formula & space group & method & result \\
\hline
W₂MoS₃Se₃ & Cm, monoclinic & optB88-vdW & calculated smallest direct gap 1.499 eV \\
CuPt-type InGaAs₂ & - & DFT (LDA) & mean distance to the nearest neighbour 2.480 Å; lattice constant a 4.117 Å; lattice constant c 20.23 Å; mean distance from the As site to its 4 nearest neighbours 2.525 Å \\